Sn₂CaSe₃ (space group Immm, No. 71) (strained +0.75% in shear between [001] and [010]) was studied in DFT-LDA (remark: without LO-TO splitting), where its highest phonon wavenumber at q = 0 (without LO–TO splitting) equals 198 1/cm.

Within HSE, YSc2Rh3Ni3In3 (space group Imm2) is found to have a volume per atom of 16.4 Å³ per atom.

Within GGA-PBEsol, Ga₂InCd₃P₃Se₃ (space group Cm, No. 8) is found to have a polycrystalline longitudinal sound velocity of 4.385 km s⁻¹, a transverse elastic wave velocity in the polycrystal of 2.304 km s⁻¹ and a θD^el of 263.8 K.

Within GGA-PBEsol, L12 Pt₃Ti is found to have an avg. Fermi velocity vF of 2.447 10⁵ m/s.

Within GAM, AgScBaSe₃ (space group Cmcm, No. 63) is found to have a hole effective mass (harmonic mean over directions) of 0.451 m_0.

Co₄Ru₂ScZrC₂ (space group I4/mmm, No. 139) was studied in MS0, where its density of states N(E) averaged over approximately EF ± 0.4 eV equals 0.356 states/eV per atom, its spin polarization near EF equals 41.88 % and its largest local magnetic moment (spin contribution) equals 1.041 μ_B.

MnCoNiZn (space group F-43m) was studied in HSE, where its magnetization M equals 1.52 μB per atom.

Li₂GeMoN₄ (space group I4̄, No. 82) was studied in PET-OMAD-S (machine-learned potential) (remark: without LO-TO splitting), where its highest phonon wavenumber at q = 0 (without LO–TO splitting) equals 904 1/cm.

Cu₂NbTiSi₄ (space group P4mm, No. 99) was studied in GGA-PBEsol, where its elastic tensor component C33 equals 250.6 GPa, its elastic tensor component C44 equals 132.3 GPa, its νH equals 0.217, its polycrystalline longitudinal sound velocity equals 7.335 km s⁻¹, its transverse elastic wave velocity in the polycrystal equals 4.407 km s⁻¹ and its θD^el equals 608.5 K.

Within HISS+SOC, PbCdSSe (space group P6̄m2, No. 187) is found to have a theoretical smallest direct gap of 1.110 eV.

ZnSc₂Hf₃ (space group P4/mmm, No. 123) was studied in GGA-PBEsol, where its density of states N(E) averaged over approximately EF ± 0.2 eV equals 1.110 states/eV per atom, its Hill shear modulus equals 41.83 GPa, its Young's modulus (Voigt–Reuss–Hill average) equals 108.6 GPa, its elastic tensor component C11 equals 139.5 GPa, its elastic tensor component C12 equals 55.77 GPa and its elastic tensor component C13 equals 73.68 GPa.

HgIn4Sb4S (space group R3m) was studied in GGA-PBEsol, where its volume per atom equals 32.9 Å³ per atom.

Within HSE, Hf4ZnGaC2 (space group P-6m2) is found to have a density of states N(E) averaged over approximately EF ± 0.2 eV of 0.334 states/eV per atom.

ZnIn2TiO6 (space group R3) (-3% uniaxial strain along [0001]) was studied in vdW-DF-cx, where its volume per atom equals 11.4 Å³ per atom.

Ga₂Fe₂S₅ (space group P3̄m1, No. 164) was studied in r2SCAN+rVV10 (remark: not the ground state), where its volume per atom equals 19.0 Å³ per atom.

Within PET-OMAD-S (machine-learned potential), Zr₂Si₂SeS (space group P4mm, No. 99) is found to have a Hill shear modulus of 75.50 GPa, a Young's modulus (Voigt–Reuss–Hill average) of 186.6 GPa, a frequency of the highest optical mode at Γ in the computed cell of 374.1 1/cm, a mixing enthalpy with respect to P4/nmm ZrSiS and P4/nmm ZrSiSe of 11.15 meV/atom, a νH of 0.236 and a polycrystalline longitudinal sound velocity of 6.243 km s⁻¹.

Sn₃Mg₂S₃Se₂ (space group R3̄m, No. 166) was studied in M08-HX, where its theoretical smallest direct gap equals 2.393 eV.

GaTi₂S (space group R3m, No. 160) was studied in r²SCAN, where its density of states N(E) averaged over approximately EF ± 0.2 eV equals 0.747 states/eV per atom and its avg. Fermi velocity vF equals 2.639 10⁵ m/s.

Within BEEF-vdW, SrNiSnGe2 (space group I4mm) is found to have a formation energy from the elements of -0.38 eV/atom.

Within r²SCAN, NiAu2CuSn2 (space group Immm) (at 4 GPa) is found to have a unit cell dimension a of 3.900 Å, a b of 4.147 Å, a c-axis lattice parameter of 12.65 Å, a density of 12.23 g/cm^3, a mean distance to the closest neighbouring atom of 2.654 Å and a shortest bond length from Au to its first coordination sphere of 2.603 Å.

Within optB88-vdW, PtMo (space group P4/mmm, No. 123) (remark: without LO-TO splitting) is found to have a highest phonon wavenumber at q = 0 (without LO–TO splitting) of 181 1/cm.

Within SevenNet-l3i5 (machine-learned potential), RbHS (space group Cmcm, No. 63) (biaxially strained by +2% in the (001) plane) is found to have a volume per atom of 28.4 Å³ per atom.

Al₉Nb₂Mo (space group Fmmm, No. 69) was studied in r²SCAN, where its density equals 4.697 g/cm^3, its mean distance to the closest neighbouring atom equals 2.687 Å, its unit cell dimension a equals 5.399 Å, its b equals 8.485 Å, its c-axis lattice parameter equals 16.19 Å and its mean bond length between the Mo site and its 12 nearest neighbours equals 2.797 Å.

HgBr₂ (space group P3m1, No. 156) (using the CdBr₂ cell parameters) was studied in rVV10 (remark: without LO-TO splitting), where its highest phonon wavenumber at q = 0 (without LO–TO splitting) equals 148 1/cm.